DFT results

antiperovskite MgCo3C, indium-on-magnesium substitution, 12.5% In-doped
functional: PBEsol+DMFT
largest persistent d-electron local moment in the paramagnet: 0.380 Bohr magnetons
largest equal-time local magnetic moment of any d shell: 1.443 Bohr magnetons

MnPt9Sn2 in P4/mmm
functional: PBEsol+DMFT
largest persistent d-electron local moment in the paramagnet: 4.084 Bohr magnetons
largest equal-time local magnetic moment of any d shell: 4.166 Bohr magnetons

(11-20) CrTiSiN surface in R3m, t_film = 5.8 Å
functional: PBEsol+DMFT
largest persistent d-electron local moment in the paramagnet: 3.780 Bohr magnetons
largest equal-time local magnetic moment of any d shell: 3.965 Bohr magnetons

V2CrS6 in P-1, indium-on-chromium substitution, 1 in every 4 substituted
functional: PBEsol+DMFT
largest persistent d-electron local moment in the paramagnet: 2.688 Bohr magnetons
largest equal-time local magnetic moment of any d shell: 3.032 Bohr magnetons

Fe5Pt3Ni2 in P4/mmm, palladium-on-nickel substitution, 25% Pd-doped
functional: PBEsol+DMFT
largest persistent d-electron local moment in the paramagnet: 2.538 Bohr magnetons
largest equal-time local magnetic moment of any d shell: 2.777 Bohr magnetons

(100) LaCoBN surface in P4/nmm, t_film = 16.6 Å
functional: PBEsol+DMFT
largest persistent d-electron local moment in the paramagnet: 0.222 Bohr magnetons
largest equal-time local magnetic moment of any d shell: 1.424 Bohr magnetons
QP mass enhancement: 1.216

RuRhCrFeP4 in Pm
functional: PBEsol+DMFT
largest persistent d-electron local moment in the paramagnet: 0.496 Bohr magnetons
largest equal-time local magnetic moment of any d shell: 1.915 Bohr magnetons
QP mass enhancement: 1.489

AuNiBi2 in P-3m1, neutral gold-on-nickel antisite defect, 36-atom host supercell
functional: PBEsol+DMFT
largest persistent d-electron local moment in the paramagnet: 0.058 Bohr magnetons
largest equal-time local magnetic moment of any d shell: 0.954 Bohr magnetons

Co2Pd2Ni in R3m
functional: PBEsol+DMFT
largest persistent d-electron local moment in the paramagnet: 1.303 Bohr magnetons
largest equal-time local magnetic moment of any d shell: 1.820 Bohr magnetons
QP mass enhancement: 2.718

Pt4Ni3Pd3Cu2 in I4/mmm
functional: PBEsol+DMFT
largest persistent d-electron local moment in the paramagnet: 0.467 Bohr magnetons
largest equal-time local magnetic moment of any d shell: 1.058 Bohr magnetons
QP mass enhancement: 1.612

MnRhNiGa in F-43m, neutral manganese vacancy, 32-atom host supercell
functional: PBEsol+DMFT
largest persistent d-electron local moment in the paramagnet: 3.758 Bohr magnetons
largest equal-time local magnetic moment of any d shell: 3.885 Bohr magnetons

rhombohedral perovskite LaNiO3, phosphorus-on-nickel substitution, 1 in every 8 substituted
functional: PBEsol+DMFT
remark: doubtful: the result may owe much to the strain of another method's geometry
largest persistent d-electron local moment in the paramagnet: 1.491 Bohr magnetons
largest equal-time local magnetic moment of any d shell: 1.689 Bohr magnetons

Ru3IrCo3 in P3m1, manganese-on-ruthenium substitution (site 6 of 6), 16.7% Mn-doped
functional: PBEsol+DMFT
largest persistent d-electron local moment in the paramagnet: 0.895 Bohr magnetons
largest equal-time local magnetic moment of any d shell: 2.286 Bohr magnetons

CrSnS2 in P-1
functional: PBEsol+DMFT
largest persistent d-electron local moment in the paramagnet: 2.971 Bohr magnetons
largest equal-time local magnetic moment of any d shell: 3.224 Bohr magnetons

DyNi2P2 in I4/mmm
functional: PBEsol+DMFT
largest persistent d-electron local moment in the paramagnet: 0.020 Bohr magnetons
largest equal-time local magnetic moment of any d shell: 0.964 Bohr magnetons

LuFe2Si2 in I4/mmm, neutral Si vacancy, 25-atom cell
functional: PBEsol+DMFT
largest persistent d-electron local moment in the paramagnet: 1.154 Bohr magnetons
largest equal-time local magnetic moment of any d shell: 2.030 Bohr magnetons

SrLaCoH6 in F-43m, iron-on-cobalt substitution, 1 in every 8 substituted
functional: PBEsol+DMFT
largest persistent d-electron local moment in the paramagnet: 0.569 Bohr magnetons
largest equal-time local magnetic moment of any d shell: 1.452 Bohr magnetons

MnNi3 in P6_3/mmc, iron-on-manganese substitution, 1 in every 6 substituted
functional: PBEsol+DMFT
largest persistent d-electron local moment in the paramagnet: 3.474 Bohr magnetons
largest equal-time local magnetic moment of any d shell: 3.650 Bohr magnetons

RhCuSe4 in P2/m, (100) surface, 9.6 Å film
functional: PBEsol+DMFT
largest persistent d-electron local moment in the paramagnet: 0.050 Bohr magnetons
largest equal-time local magnetic moment of any d shell: 1.204 Bohr magnetons
QP mass enhancement: 1.022

V3Al in Pm-3n
functional: PBEsol+DMFT
largest persistent d-electron local moment in the paramagnet: 0.472 Bohr magnetons
largest equal-time local magnetic moment of any d shell: 1.948 Bohr magnetons

L12 Ni3Fe in Pm-3m, titanium-on-iron substitution, 11.1% Ti-doped
functional: PBEsol+DMFT
largest persistent d-electron local moment in the paramagnet: 2.570 Bohr magnetons
largest equal-time local magnetic moment of any d shell: 2.776 Bohr magnetons

MnHgSe2 in R-3m, (11-20) surface, 6.7 Å film
functional: PBEsol+DMFT
largest persistent d-electron local moment in the paramagnet: 3.566 Bohr magnetons
largest equal-time local magnetic moment of any d shell: 3.742 Bohr magnetons

AlFe9Si6 in C2/m, dopants far apart
functional: PBEsol+DMFT
largest persistent d-electron local moment in the paramagnet: 1.046 Bohr magnetons
largest equal-time local magnetic moment of any d shell: 1.967 Bohr magnetons

wolframite-type magnesium molybdate in P2/c, phosphorus-on-oxygen substitution (next to 1 Mg and 2 Mo), 12.5% P-doped
functional: PBEsol+DMFT
largest persistent d-electron local moment in the paramagnet: 0.810 Bohr magnetons
largest equal-time local magnetic moment of any d shell: 1.672 Bohr magnetons

LiNiH3 in Pm-3m
functional: PBEsol+DMFT
largest persistent d-electron local moment in the paramagnet: 0.029 Bohr magnetons
largest equal-time local magnetic moment of any d shell: 0.954 Bohr magnetons

Co3Ni5Cu2 in P3m1, aluminum-on-nickel substitution (site 5 of 5), 20% Al-doped
functional: PBEsol+DMFT
largest persistent d-electron local moment in the paramagnet: 1.124 Bohr magnetons
largest equal-time local magnetic moment of any d shell: 1.724 Bohr magnetons

WMo2Ru3 in P-6m2, neutral molybdenum-on-tungsten antisite defect, 54-atom host supercell
functional: PBEsol+DMFT
largest persistent d-electron local moment in the paramagnet: 0.102 Bohr magnetons
largest equal-time local magnetic moment of any d shell: 1.774 Bohr magnetons

CaRuPb2O6 in P2_1/c
functional: PBEsol+DMFT
largest persistent d-electron local moment in the paramagnet: 1.314 Bohr magnetons
largest equal-time local magnetic moment of any d shell: 2.050 Bohr magnetons

TiGa2 in I41/amd, (001) surface, 6.0 Å film
functional: PBEsol+DMFT
largest persistent d-electron local moment in the paramagnet: 0.170 Bohr magnetons
largest equal-time local magnetic moment of any d shell: 1.657 Bohr magnetons
QP mass enhancement: 1.195

rutile vanadium dioxide in P4_2/mnm
functional: PBEsol+DMFT
largest persistent d-electron local moment in the paramagnet: 0.643 Bohr magnetons
largest equal-time local magnetic moment of any d shell: 1.572 Bohr magnetons
QP mass enhancement: 2.030

YMn2GeSi in I4mm
functional: PBEsol+DMFT
largest persistent d-electron local moment in the paramagnet: 1.986 Bohr magnetons
largest equal-time local magnetic moment of any d shell: 2.641 Bohr magnetons

(010) Mn3Ru2CoAs3 surface in Amm2, t_film = 11.0 Å
functional: PBEsol+DMFT
largest persistent d-electron local moment in the paramagnet: 3.759 Bohr magnetons
largest equal-time local magnetic moment of any d shell: 3.868 Bohr magnetons